MgCa3S4 (space group P4/mmm) by r²SCAN -> vibrational Helmholtz free energy at 50 K 37 meV/atom, vibrational Helmholtz free energy at 100 K 34 meV/atom, vibrational Helmholtz free energy at 200 K 20 meV/atom, vibrational Helmholtz free energy at 298 K -6 meV/atom, vibrational Helmholtz free energy at 600 K -125 meV/atom, vibrational Helmholtz free energy at 1000 K -342 meV/atom
SrLu2O4 (space group Fd-3m) by r²SCAN -> vibrational Helmholtz free energy at 50 K 53 meV/atom, vibrational Helmholtz free energy at 100 K 51 meV/atom, vibrational Helmholtz free energy at 200 K 39 meV/atom, vibrational Helmholtz free energy at 298 K 18 meV/atom, vibrational Helmholtz free energy at 600 K -83 meV/atom, vibrational Helmholtz free energy at 1000 K -275 meV/atom